DFT results

* Br-modified Mo(110) (3.6 Br nm⁻² added to the bare surface), recoil ejection of MoBr from the surface, MoBr kicked as a unit along the outward surface normal, shared ligands included, bound by 10 Mo-Mo and 2 Br-Mo bonds, Mo 2.07 Å below the topmost atom, 0.84 nm² supercell, T = 0 K, one 9.744 eV recoil trajectory: r2SCAN molecular dynamics potential energy change ΔV at 16.39 fs along the trajectory 1.08 eV, potential energy change ΔV at 34.19 fs along the trajectory 2.74 eV, potential energy change ΔV at 53.6 fs along the trajectory 4.09 eV, potential energy change ΔV at 75.13 fs along the trajectory 5.05 eV, potential energy change ΔV at 99.18 fs along the trajectory 5.93 eV, potential energy change ΔV at 130.12 fs along the trajectory 6.86 eV
* amorphous SiO2 with 1.4 free OH per nm², one impact of a neutral 25 eV H atom, incident along the normal, on a line that passes 0.34 Å from O 0.6 Å below the top and 1.46 Å from Si 1.2 Å below the top, slab at 0 K, depths below the host's highest atom, negative above it: r2SCAN molecular dynamics (remark: one trajectory, not a mean; a learned potential made the glass) potential energy change ΔV at 0.1 fs along the trajectory -0.02 eV, potential energy change ΔV at 1 fs along the trajectory 0.04 eV, potential energy change ΔV at 2 fs along the trajectory 0.48 eV, potential energy change ΔV at 2.9 fs along the trajectory 1.70 eV, potential energy change ΔV at 3.8 fs along the trajectory 15.07 eV, potential energy change ΔV at 4.1 fs along the trajectory 10.38 eV